Formula; Symmetry; Case; Functional; Result; expt.
monoclinic CoCaBaN2; C2/m; -; r²SCAN; cell volume per atom 19 Å3/atom; -
triclinic V7Nb7SnSiO32; P1; -; r²SCAN+U; cell volume per atom 11 Å3/atom; -
orthorhombic Hf2CeO6 (110); Pbcn; -; r²SCAN; E_surf 1.3 J/m^2; -
orthorhombic GaTl5S4; Pmmn; -; r²SCAN+rVV10; "volumetric mass density 7.00 g/cc; energy relative to the most stable decomposition products 51 meV per atom; E_coh 3.22 eV per atom"; -
monoclinic Al5GaO9; C2/m; -; r²SCAN; "modulus of rigidity 107 GPa; Young's modulus 272 GPa"; -
tetragonal Sn6AgPt3 (211); I4/mmm; -; r²SCAN; E_surf 0.5 J/m^2; -
cubic Ca3N2; Ia-3; V_N^{×}, N-rich; r²SCAN; formation energy 2.6 eV; -
orthorhombic HfBaSe3; Pnma; -; HSE; calculated VBM–CBM gap 1.1 eV; -
BeV2Si21O48; C2; -; r²SCAN+rVV10; "volumetric mass density 2.73 g/cc; energy relative to the most stable decomposition products 22 meV per atom; E_coh 6.47 eV per atom"; -
monoclinic Mg4Li4Ge3Se12; Pc; -; HSE; "calculated minimum direct band gap 2.78 eV; calculated band gap in the presence of spin-orbit coupling 2.69 eV"; -
cubic GaCo6W; Fm-3m; -; r²SCAN; "maximum local magnetic moment 1.48 μ_B; magnetisation μ0M 0.00 T; absolute spin polarisation at the Fermi level 0.00 %; energy advantage of parallel spin alignment over the best alternative arrangement -19 meV per magnetic atom"; -
TlCl; Pm-3m; -; G0W0 from r²SCAN; calculated electronic energy gap Eg in the G0W0 approximation 3.65 eV; band gap 3.25 eV (CsCl structure, 4.2 K, indirect, X6+ to R6-)